First-principles data

DFT-r2SCAN predicts that ZrSn2S6 (No. 162) has a calculated band gap of 1.06 eV.
DFT-r2SCAN gives MoTc2Ge (No. 131) a magnetic moment of 0.00 μB/atom.
DFT-HSE06 predicts that AgCrTiS4 (No. 10) has a calculated least direct gap of 0.65 eV.
DFT-HSE06 predicts that Be2GeSe4 (No. 82) has a calculated least direct gap of 2.24 eV.
isotropic Eliashberg theory in r2SCAN predicts that PdAu2 (No. 12) has a superconducting temperature by isotropic Eliashberg theory in r2SCAN of 0.0 K.
DFT-r2SCAN predicts that BaSr3Pb3Si (No. 44) has a density of 6.13 g/cm³, a cohesive energy of 3.22 eV/atom and a states at Fermi level of 0.313 per eV per atom.
rev-vdW-DF2 predicts that AsP7 (No. 8) has a density of 3.09 g/cm³ and an energy above competing phases of 19 meV/atom.
DFT-PBEsol predicts that Cu3In2Ga (No. 191) has a magnetic moment of 0.00 μB/atom.
r2SCAN+rVV10 predicts that antimonyl iodide (SbOI) (No. 62) has a density of 5.45 g/cm³, an energy above competing phases of 29 meV/atom and a cohesive energy of 3.32 eV/atom.
DFT-r2SCAN gives K2MgPd2 (No. 129) a magnetic moment of 0.00 μB/atom.
DFT-r2SCAN predicts that LaNiSb3 (No. 107) has a highest vibration at Γ, without the longitudinal shift of 218 cm⁻¹ and a lowest optical vibration of -35 cm⁻¹.
r2SCAN+rVV10 predicts that K3BeF5 (No. 140) has a static dielectric constant of 5.7.